With r²SCAN+rVV10, we obtain for TiPu3Tl4S8 (space group R-3m) a shortest Ti–S distance of 2.57 angstrom, a shortest Pu–S distance of 2.76 angstrom and a shortest Tl–S distance of 3.16 angstrom. Calculations on SrPd3Pt2 (space group P6/mmm) with DFT-r2SCAN yield a shortest Pd–Pt distance of 2.68 angstrom and a shortest Sr–Pt distance of 3.15 angstrom. Calculations on pyrochlore Mn2Tm2O7 with r²SCAN+U yield a shortest Mn–O distance of 1.91 angstrom and a shortest Tm–O distance of 2.12 angstrom. Calculations on PdCoLaSb2 (space group P4/nmm) with DFT-r2SCAN yield a shortest Co–Sb distance of 2.49 angstrom, a shortest Pd–Sb distance of 2.72 angstrom and a shortest La–Sb distance of 3.39 angstrom.